Crystal, Case, Method, Remark, "Log10 of an upper bound on the rate constant in s⁻¹ (300 °C, in 100 Pa of N2)"
gas-phase reaction Rh(hfac)(CO)2 → Rh(hfac)(CO) + CO, hfac: hexafluoroacetylacetonate, a collision-limit estimate on CCSD(T)//PBE0-D3(BJ) with Lindemann falloff, not checked against measurements, -1.6